First-principles data

* Ge(100)-(2×1), with one H on each dimer atom, etch step (*Ge)2(*GeH)GeH + N2O(g) → (*Ge)(*GeH)GeH-O-*Ge + N2(g) (N2O inserting O into the Ge-Ge back bond), 1.28 nm² cell: r²SCAN+rVV10 (remark: other bonds change too) length of the new Ge-O bond in the product (shorter of two) 1.78 Å, length of the new Ge-O bond in the product (longer of two) 1.79 Å